Simulation summary

crystal  case  method  remark  average bond length for the stretching mode [Å]
α-cristobalite SiO2(101) with a trimethylsiloxy grafting density of 2.4 nm⁻² and 2.4 OH groups per nm²  band of the antisymmetric Si-C stretch of CH3 bonded to Si (mixed with the rock of CH3 bonded to Si; 3 modes per cell), 1.6 nm² supercell  rev-vdW-DF2  one of several forms of this termination  1.871